First-principles data

According to r2SCAN, triclinic Ti4Ir2Ru [P-1] has a volume of 15 A^3/atom.

According to HSEsol, the (110) cubic RuPdGa2 surface [Fm-3m] (4.3 Å film) (remark: doubtful: it includes the strain energy of another functional's geometry) has a surface energy of 1.7 J m⁻².

According to HSE06, Si_i^{0} in tetragonal Y2Ru3RhSi4 [P-4m2] (30-atom cell) has a near-Fermi-level density of states (DOS, window half-width ≈ 0.4 eV) of 0.308 states/eV per atom.

According to rMS-RPBEl, the (110) tetragonal Ti2Fe surface [I4/mmm] (12.5 Å film) has a WF of 4.0 eV.

At the HSE06 level, the (11-20) hexagonal YScCTe surface [P63mc] (7.3 Å film) shows a theoretical smallest valence-to-conduction band gap at the same k-point of 2.207 eV.

According to PBEsol+DMFT, Sc_Ba in monoclinic BaTiO3 [P21/m] (1 in 6) has a maximum dynamically screened moment of a d shell in the paramagnetic state of 0.839 Bohr magnetons and a largest instantaneous d-shell magnetic moment of 1.393 Bohr magnetons.

At the r2SCAN level, V_Mg^{0} (site 1 of 2) in orthorhombic Mg2Cd4SeTe5 [Pmm2] (24-atom cell) shows a net magnetic moment of the simulation cell (spin only) of 1.96 Bohr magnetons and a largest single-site spin moment (m_max) of 0.268 Bohr magnetons.

At the MACE-MPA-0 (machine-learned potential) level, the (010) orthorhombic Ag2Nb3Se6Te surface [Amm2] (15.2 Å film) shows a surface energy of 0.7 J m⁻².

At the HSE06+D3(BJ) level, S_Pt^{0} (next to 6 Se) in trigonal SnPt2S2Se4 [P3m1] (36-atom cell, from the pure elements) (remark: doubtful: it includes the strain energy of another functional's geometry) shows an E_f of 2.6 eV.

According to PBEsol, a (001) film of Co5Ni2 (about 11 Å thick ({210} on the underlying cubic axes), with Cu for the outermost Co) has a near-Fermi-level density of states (DOS, window half-width ≈ 0.2 eV) of 1.095 states/eV per atom, a near-E_F spin polarization of -71.00 % and a largest single-site spin moment (m_max) of 1.697 Bohr magnetons.

At the r2SCAN level, Al_Zn in monoclinic Rb2ZnAsH [P21/m] (1 in 6) shows a net magnetic moment of the simulation cell (spin only) of 1 Bohr magnetons and a largest single-site spin moment (m_max) of 0.048 Bohr magnetons.

At the PBEsol level, tetragonal ErAu2Sn [I4/mmm] shows a volume of 21 A^3/atom.

At the r2SCAN level, the (100) surface of AgCu2PSe4 [I-42m] (14.3 Å film) shows an E_vac − E_CBM of 4.4 eV.

According to PET-OMAD-S (machine-learned potential), a neutral Zn-on-Ti antisite in Ti4Pd4Zn [I4/mmm] (27-atom cell, from the pure elements) has an E_f of 0.1 eV.

According to PBEsol, the (11-20) rhombohedral LaPd2Ga surface [R-3m] (6.6 Å film) has a surface energy of 1.2 J m⁻².

According to HSE06, H_i^{0} in trigonal Li2TiN2 [P-3m1] (45-atom cell) has a theoretical widest gap in the density of states around E_F of 0.480 eV, a theoretical HOMO-LUMO energy gap ΔE_HL of 0.480 eV, a net magnetic moment of the simulation cell (spin only) of 1 Bohr magnetons and a largest single-site spin moment (m_max) of 0.428 Bohr magnetons.